Relaxed structures from a DFT study of Si on P's site at the Ga core of the 30° Shockley partial in GaP (F-43m)

They can include metastable forms and reference structures, such as a clean host or a free molecule. Learned potentials proposed many of the starting structures, and made any amorphous part.

The defect in the dipole's cell (Ga288P287Si, net moment 1 μB), relaxed in r2SCAN:
576
Lattice="20.6184 -18.908 0.9328 19.5518 18.908 -0.8187 0 0 15.4207" pbc="T T T"
P 12.015 9.041 -0.344
Ga 27.619 9.831 -0.274
P 16.534 5.894 -0.174
Ga 25.438 6.675 -0.189
P 18.739 9.034 -0.158
P 25.409 9.031 -0.199
Ga 14.261 9.82 -0.225
Ga 20.966 9.816 -0.151
P 14.287 12.182 -0.203
P 21.069 2.741 -0.062
Ga 16.6 3.539 -0.109
Ga 23.285 3.53 -0.083
P 23.222 5.888 -0.141
Ga 18.765 6.675 -0.142
P 20.967 12.175 -0.121
Ga 16.525 12.974 -0.134
Ga 23.187 12.959 -0.147
P 16.585 15.336 -0.059
P 23.21 15.319 -0.077
Ga 18.827 16.134 -0.028
P 12.473 -0.441 0.14
Ga 14.628 0.397 0.054
Ga 21.18 0.384 0.051
Ga 25.822 -2.753 0.238
Ga 12.493 -2.807 0.277
P 28.167 -6.674 0.389
Ga 10.314 -6.058 0.45
P 30.426 -3.451 0.391
Ga 30.408 -5.839 0.478
P 10.345 -3.743 0.455
P 8.068 -6.736 0.57
Ga 5.861 -2.79 0.685
Ga 32.701 -2.696 0.803
P 5.907 -0.412 0.82
Ga 3.758 0.424 0.922
P 39.634 -0.405 1.046
Ga 37.424 0.395 1.09
P 32.866 -0.349 1.224
P 4.059 2.772 1.151
Ga 6.328 3.542 1.216
P 6.384 5.904 1.317
Ga 33.165 3.616 1.44
P 33.198 5.963 1.478
Ga 8.639 6.661 1.499
P 9.214 -0.602 1.613
P 10.986 2.696 1.624
P 30.954 2.889 1.617
Ga 28.755 6.738 1.622
P 28.741 9.082 1.635
Ga 10.894 9.859 1.557
Ga 13.214 3.53 1.733
P 13.162 5.89 1.658
P 26.557 5.905 1.731
Ga 15.402 6.675 1.739
P 15.387 9.035 1.715
Ga 24.299 9.812 1.738
P 17.725 2.745 1.843
Ga 26.61 3.544 1.793
P 19.885 5.888 1.794
Ga 22.108 6.671 1.788
P 22.079 9.029 1.773
Ga 17.621 9.822 1.766
P 17.635 12.184 1.796
P 24.293 12.169 1.764
Ga 19.865 12.97 1.816
P 28.885 -0.391 1.905
P 24.403 2.747 1.85
Ga 19.949 3.53 1.855
P 19.915 15.332 1.892
Ga 22.141 16.131 1.878
P 15.652 -0.399 2.035
P 22.317 -0.405 1.984
Ga 11.305 0.374 1.994
Ga 17.864 0.391 1.995
Ga 24.525 0.388 1.957
P 18.008 -16.143 2.111
Ga 20.23 -15.345 2.081
P 20.232 -3.544 2.109
Ga 15.778 -2.758 2.133
Ga 22.455 -2.762 2.115
P 20.295 -12.983 2.16
Ga 15.863 -12.179 2.218
Ga 22.526 -12.198 2.172
P 15.867 -9.822 2.243
P 22.549 -9.836 2.201
Ga 24.784 -9.054 2.245
Ga 18.087 -9.043 2.201
P 18.065 -6.684 2.187
P 24.777 -6.691 2.221
Ga 20.289 -5.903 2.172
P 13.572 -3.56 2.221
P 26.972 -3.539 2.203
Ga 29.205 -2.714 2.243
Ga 30.945 0.625 2.238
Ga 13.611 -5.919 2.262
Ga 27.014 -5.901 2.29
Ga 9.189 -2.889 2.306
P 29.279 -9.866 2.391
Ga 11.418 -9.071 2.371
P 11.403 -6.722 2.398
P 31.533 -6.668 2.441
Ga 6.955 -5.961 2.511
Ga 33.787 -5.911 2.643
P 6.973 -3.609 2.559
Ga 7.215 0.391 2.627
P 33.838 -3.549 2.718
Ga 36.103 -2.776 2.813
P 2.731 -0.408 2.853
Ga 0.531 0.403 2.904
P 36.339 -0.416 3.011
Ga 34.146 0.362 3.106
P 7.5 2.71 3.131
P 34.249 2.756 3.32
Ga 32.096 6.729 3.425
Ga 9.779 3.445 3.476
P 9.774 5.834 3.458
P 29.859 6.021 3.545
P 12.015 9.042 3.511
Ga 29.888 3.697 3.558
Ga 12.013 6.663 3.56
Ga 14.258 9.826 3.629
Ga 27.631 9.836 3.582
P 14.351 2.741 3.703
P 27.73 2.758 3.709
P 16.529 5.886 3.681
P 23.229 5.891 3.715
Ga 18.761 6.672 3.714
Ga 25.446 6.683 3.664
P 18.74 9.033 3.696
P 25.416 9.041 3.657
Ga 20.968 9.819 3.704
P 14.279 12.193 3.651
P 20.979 12.181 3.732
Ga 16.52 12.971 3.726
Ga 23.203 12.97 3.707
P 21.076 2.744 3.793
Ga 16.589 3.527 3.75
Ga 23.291 3.531 3.772
P 16.575 15.333 3.811
P 23.255 15.335 3.774
Ga 18.813 16.13 3.833
P 19.006 -0.402 3.917
P 25.609 -0.406 3.918
Ga 14.475 0.391 3.932
Ga 21.213 0.387 3.904
Ga 27.805 0.375 3.851
P 21.332 -16.138 4.002
Ga 23.57 -15.341 4.017
Ga 19.115 -2.759 4.029
P 12.231 -0.417 4.038
Ga 16.904 -15.347 4.056
P 16.962 -12.982 4.128
P 23.64 -12.98 4.102
Ga 19.183 -12.194 4.096
P 19.198 -9.832 4.125
Ga 21.426 -9.049 4.125
P 21.41 -6.688 4.108
Ga 16.953 -5.905 4.116
Ga 23.642 -5.909 4.134
P 23.588 -3.55 4.064
P 16.901 -3.547 4.057
Ga 12.439 -2.771 4.136
Ga 25.818 -2.758 4.099
Ga 25.883 -12.2 4.167
P 25.915 -9.833 4.186
Ga 14.759 -9.048 4.183
P 14.737 -6.693 4.174
P 28.172 -6.669 4.243
P 30.441 -3.446 4.24
P 12.545 -9.838 4.267
Ga 28.16 -9.047 4.292
Ga 10.259 -5.899 4.314
Ga 30.414 -5.835 4.332
P 10.22 -3.508 4.325
P 8.06 -6.718 4.427
Ga 5.934 -2.79 4.533
P 6.189 -0.423 4.628
Ga 32.736 -2.737 4.654
Ga 3.942 0.397 4.742
Ga 31.014 0.623 4.725
P 39.583 -0.408 4.92
P 33.067 -0.415 5.05
Ga 37.383 0.398 4.983
P 4.09 2.759 4.995
Ga 6.346 3.531 5.056
P 6.394 5.898 5.16
Ga 33.192 3.615 5.27
P 33.209 5.962 5.33
Ga 8.643 6.661 5.346
P 30.996 2.868 5.434
Ga 10.895 9.86 5.412
P 10.943 2.672 5.503
P 13.15 5.873 5.517
Ga 28.756 6.734 5.498
P 28.742 9.079 5.498
Ga 13.193 3.506 5.597
Ga 26.613 3.542 5.625
P 19.885 5.889 5.648
P 26.557 5.904 5.587
Ga 15.394 6.665 5.591
Ga 22.108 6.671 5.639
P 15.384 9.027 5.564
P 22.077 9.029 5.628
Ga 17.62 9.816 5.62
Ga 24.296 9.809 5.593
P 17.638 12.177 5.648
P 24.287 12.165 5.624
P 17.729 2.746 5.694
P 24.405 2.746 5.707
Ga 19.951 3.531 5.707
Ga 19.868 12.968 5.667
P 19.923 15.33 5.739
Ga 22.149 16.135 5.718
P 15.671 -0.405 5.831
P 29.077 -0.342 5.751
Ga 17.876 0.391 5.816
Ga 24.521 0.387 5.837
Ga 20.225 -15.341 5.939
P 22.313 -0.405 5.856
P 18 -16.14 5.97
P 20.292 -12.98 6.016
Ga 22.522 -12.19 6.028
P 18.066 -6.683 6.047
Ga 20.289 -5.903 6.03
P 13.575 -3.565 6.043
P 20.232 -3.544 5.97
Ga 15.779 -2.762 5.972
Ga 22.455 -2.762 5.973
Ga 11.175 0.365 6.043
Ga 15.871 -12.176 6.072
P 15.869 -9.82 6.102
P 22.55 -9.828 6.056
Ga 18.09 -9.041 6.059
Ga 24.787 -9.047 6.102
P 24.785 -6.682 6.075
Ga 13.616 -5.923 6.102
Ga 27.025 -5.888 6.144
P 26.998 -3.521 6.055
Ga 29.238 -2.683 6.094
P 29.281 -9.867 6.244
Ga 11.417 -9.073 6.193
P 11.405 -6.726 6.189
P 31.531 -6.668 6.298
Ga 6.948 -5.97 6.378
Ga 9.156 -2.886 6.375
Ga 33.784 -5.914 6.509
P 6.948 -3.623 6.454
P 33.83 -3.551 6.597
P 2.771 -0.402 6.641
Ga 36.09 -2.765 6.682
Ga 0.569 0.404 6.71
Ga 7.082 0.409 6.681
P 36.279 -0.4 6.907
Ga 34.071 0.43 7.005
P 7.46 2.737 7.008
P 9.155 -0.595 7.061
P 34.243 2.792 7.183
Ga 9.755 3.463 7.345
P 9.765 5.845 7.315
Ga 32.092 6.736 7.274
Ga 29.905 3.585 7.394
P 29.88 5.947 7.394
Ga 12.009 6.664 7.415
P 12.015 9.04 7.364
Ga 27.619 9.831 7.435
P 16.533 5.895 7.536
Ga 25.438 6.674 7.518
P 25.409 9.031 7.511
Ga 14.262 9.815 7.48
P 14.288 12.176 7.5
P 14.373 2.741 7.556
P 21.07 2.742 7.648
P 27.72 2.772 7.561
Ga 16.598 3.54 7.601
Ga 23.286 3.531 7.624
P 23.222 5.889 7.569
Ga 18.764 6.676 7.568
P 18.738 9.034 7.553
Ga 20.965 9.816 7.559
P 20.966 12.176 7.59
Ga 16.526 12.97 7.577
Ga 23.186 12.96 7.564
P 23.209 15.32 7.634
Ga 27.916 0.422 7.658
P 16.589 15.331 7.659
Ga 18.831 16.132 7.685
P 21.343 -16.138 7.848
P 18.966 -0.4 7.776
P 25.694 -0.394 7.755
Ga 14.627 0.397 7.764
Ga 21.181 0.384 7.761
Ga 16.912 -15.341 7.92
Ga 23.58 -15.343 7.86
P 23.644 -12.982 7.948
P 16.884 -3.542 7.914
P 23.6 -3.542 7.916
Ga 19.102 -2.757 7.884
Ga 25.833 -2.751 7.946
P 12.471 -0.442 7.85
P 16.964 -12.977 7.986
Ga 19.186 -12.192 7.954
Ga 25.888 -12.21 8.015
P 19.203 -9.83 7.981
P 25.916 -9.841 8.039
Ga 14.749 -9.045 8.038
Ga 21.43 -9.046 7.981
P 14.723 -6.687 8.031
P 21.417 -6.685 7.963
Ga 16.942 -5.901 7.972
Ga 23.649 -5.903 7.987
Ga 12.492 -2.807 7.987
P 12.526 -9.817 8.12
Ga 28.159 -9.053 8.146
P 28.168 -6.674 8.099
P 30.428 -3.453 8.103
Ga 10.314 -6.057 8.16
Ga 30.41 -5.842 8.192
P 10.345 -3.743 8.165
P 8.068 -6.736 8.28
Ga 5.861 -2.789 8.396
Ga 32.705 -2.723 8.525
P 5.907 -0.412 8.531
Ga 3.757 0.423 8.634
P 39.66 -0.409 8.753
Ga 37.46 0.396 8.807
P 32.922 -0.371 8.895
P 4.058 2.772 8.861
Ga 6.327 3.541 8.926
P 6.383 5.902 9.027
Ga 33.194 3.624 9.147
P 33.203 5.969 9.181
Ga 8.637 6.658 9.209
P 9.214 -0.601 9.324
P 10.985 2.696 9.334
P 30.98 2.893 9.349
Ga 28.758 6.733 9.322
P 28.742 9.078 9.342
Ga 10.892 9.852 9.267
Ga 13.213 3.53 9.443
P 13.161 5.89 9.368
P 26.558 5.906 9.438
Ga 15.401 6.676 9.449
P 15.385 9.037 9.425
Ga 24.298 9.813 9.447
Ga 26.609 3.545 9.492
P 19.883 5.889 9.504
Ga 22.107 6.672 9.496
P 22.078 9.03 9.483
Ga 17.62 9.822 9.478
P 17.634 12.183 9.509
P 24.293 12.17 9.474
Ga 19.864 12.97 9.528
P 17.724 2.746 9.552
P 24.404 2.747 9.556
Ga 19.947 3.531 9.563
P 19.914 15.331 9.607
Ga 22.14 16.13 9.59
P 15.65 -0.399 9.744
P 22.324 -0.404 9.688
P 28.938 -0.395 9.663
Ga 11.305 0.374 9.704
Ga 17.861 0.392 9.704
Ga 24.535 0.388 9.656
P 18.018 -16.14 9.822
Ga 20.238 -15.343 9.791
P 20.234 -3.543 9.819
Ga 15.777 -2.758 9.843
Ga 22.459 -2.761 9.823
P 20.298 -12.981 9.87
Ga 15.87 -12.175 9.928
Ga 22.528 -12.197 9.882
P 22.55 -9.834 9.911
Ga 18.09 -9.04 9.911
P 18.067 -6.682 9.896
P 24.777 -6.691 9.93
Ga 20.291 -5.901 9.882
P 13.572 -3.56 9.931
P 26.976 -3.538 9.913
Ga 31.019 0.617 9.876
P 15.869 -9.82 9.952
Ga 24.785 -9.054 9.955
Ga 13.611 -5.919 9.972
Ga 27.015 -5.903 10.001
Ga 9.188 -2.889 10.017
Ga 29.218 -2.739 9.973
P 29.277 -9.871 10.102
Ga 11.418 -9.071 10.08
P 11.403 -6.722 10.108
P 31.531 -6.68 10.152
Ga 6.954 -5.959 10.221
Ga 33.788 -5.929 10.347
P 6.973 -3.608 10.27
Ga 7.213 0.391 10.338
P 33.833 -3.581 10.43
Ga 36.091 -2.776 10.525
P 2.732 -0.408 10.567
Ga 0.532 0.402 10.621
P 36.361 -0.416 10.703
Ga 34.181 0.383 10.803
P 7.498 2.709 10.842
P 34.273 2.776 11.019
Ga 32.1 6.727 11.134
Ga 9.778 3.444 11.187
P 9.774 5.833 11.169
P 12.014 9.039 11.222
Ga 29.868 3.704 11.263
P 29.858 6.025 11.25
Ga 12.012 6.662 11.271
Ga 14.257 9.825 11.341
Ga 27.63 9.836 11.287
P 14.35 2.741 11.413
P 27.715 2.768 11.418
P 16.528 5.887 11.392
P 23.228 5.891 11.422
Ga 18.76 6.673 11.424
Ga 25.444 6.684 11.371
P 18.739 9.033 11.407
P 25.415 9.041 11.365
Ga 20.967 9.819 11.414
P 14.275 12.19 11.364
P 20.978 12.181 11.444
Ga 16.515 12.975 11.438
Ga 23.202 12.97 11.418
P 21.074 2.744 11.5
Ga 16.588 3.529 11.46
Ga 23.287 3.532 11.478
P 16.567 15.336 11.523
P 23.255 15.335 11.486
Ga 18.805 16.132 11.545
P 19.004 -0.402 11.623
P 25.603 -0.408 11.621
Ga 14.475 0.392 11.642
Ga 21.21 0.387 11.606
Ga 27.789 0.394 11.561
P 21.331 -16.139 11.716
Ga 23.568 -15.343 11.729
Ga 19.115 -2.759 11.737
P 12.231 -0.417 11.749
Ga 16.919 -15.332 11.767
P 16.969 -12.97 11.839
P 23.638 -12.983 11.813
Ga 19.189 -12.188 11.807
P 19.201 -9.827 11.836
Ga 21.429 -9.046 11.835
P 21.411 -6.686 11.818
Ga 16.953 -5.905 11.826
Ga 23.643 -5.909 11.844
P 16.901 -3.547 11.767
P 23.588 -3.549 11.773
Ga 12.439 -2.771 11.847
Ga 25.819 -2.761 11.808
Ga 25.879 -12.206 11.878
P 25.909 -9.841 11.897
Ga 14.759 -9.048 11.892
P 14.737 -6.694 11.884
P 12.545 -9.839 11.976
Ga 28.152 -9.061 12.003
P 28.157 -6.688 11.955
Ga 10.259 -5.9 12.024
Ga 30.397 -5.868 12.046
P 10.221 -3.509 12.035
P 30.419 -3.496 11.955
P 8.06 -6.718 12.135
Ga 5.933 -2.79 12.245
Ga 32.694 -2.75 12.337
P 6.187 -0.423 12.34
Ga 3.939 0.396 12.456
P 39.573 -0.406 12.634
Si 33.015 -0.424 12.689
Ga 37.367 0.395 12.698
Ga 30.946 0.647 12.663
P 4.089 2.758 12.707
Ga 6.345 3.53 12.767
P 6.393 5.896 12.871
Ga 33.197 3.605 12.978
P 33.206 5.958 13.04
Ga 8.642 6.659 13.058
Ga 10.893 9.856 13.124
P 10.943 2.672 13.214
P 30.968 2.916 13.154
P 13.15 5.874 13.228
Ga 28.752 6.741 13.204
P 28.74 9.084 13.205
Ga 13.194 3.506 13.308
Ga 26.597 3.551 13.339
P 26.553 5.91 13.295
Ga 15.393 6.667 13.304
Ga 22.109 6.67 13.35
P 15.382 9.03 13.278
P 22.077 9.028 13.338
Ga 17.619 9.817 13.331
Ga 24.297 9.808 13.303
P 24.287 12.164 13.334
P 17.729 2.746 13.404
P 24.395 2.747 13.413
Ga 19.952 3.53 13.417
P 19.886 5.888 13.358
P 17.636 12.179 13.359
Ga 19.866 12.969 13.378
P 19.921 15.331 13.449
Ga 22.147 16.135 13.429
P 15.672 -0.405 13.541
P 28.992 -0.354 13.48
Ga 17.877 0.391 13.525
Ga 24.501 0.388 13.537
P 22.3 -0.407 13.559
P 17.996 -16.14 13.684
Ga 20.221 -15.343 13.653
P 20.291 -12.98 13.728
Ga 22.521 -12.191 13.74
Ga 20.288 -5.904 13.741
P 20.229 -3.545 13.68
Ga 15.78 -2.762 13.683
Ga 22.452 -2.764 13.682
Ga 15.868 -12.176 13.783
P 15.868 -9.82 13.813
P 22.548 -9.83 13.767
Ga 18.089 -9.042 13.769
Ga 24.785 -9.05 13.813
P 18.064 -6.683 13.757
P 24.781 -6.685 13.787
Ga 13.616 -5.923 13.812
P 13.575 -3.565 13.753
P 26.989 -3.526 13.769
Ga 29.233 -2.702 13.804
Ga 11.176 0.365 13.754
Ga 11.418 -9.075 13.903
P 11.406 -6.727 13.899
Ga 27.02 -5.894 13.856
P 29.279 -9.871 13.955
P 31.53 -6.675 14.011
Ga 6.949 -5.971 14.088
Ga 9.156 -2.887 14.085
Ga 33.782 -5.911 14.224
P 6.949 -3.624 14.164
P 33.815 -3.554 14.298
Ga 36.068 -2.758 14.389
P 2.763 -0.402 14.355
Ga 0.557 0.402 14.425
Ga 7.083 0.409 14.392
P 36.228 -0.389 14.613
Ga 33.989 0.447 14.712
P 7.461 2.737 14.719
P 9.156 -0.595 14.77
P 34.233 2.801 14.908
P 9.766 5.845 15.027
Ga 32.09 6.732 14.987
Ga 9.756 3.464 15.056
Ga 29.876 3.617 15.12
P 29.868 5.969 15.106
Ga 12.01 6.665 15.127
P 14.374 2.741 15.266
P 27.699 2.779 15.269
Ga 27.842 0.426 15.376
P 18.966 -0.4 15.487
P 25.643 -0.398 15.46
P 21.34 -16.139 15.56
Ga 16.9 -15.339 15.631
Ga 23.578 -15.344 15.571
P 16.884 -3.542 15.624
P 23.592 -3.546 15.627
Ga 19.101 -2.757 15.594
P 16.961 -12.976 15.697
P 23.643 -12.983 15.66
Ga 19.183 -12.192 15.664
Ga 25.887 -12.211 15.726
P 19.201 -9.83 15.692
P 25.915 -9.841 15.75
Ga 14.747 -9.045 15.749
Ga 21.428 -9.048 15.692
P 14.722 -6.687 15.742
P 21.413 -6.687 15.674
Ga 16.942 -5.902 15.683
Ga 23.644 -5.906 15.699
P 12.526 -9.82 15.832
Ga 28.158 -9.053 15.856
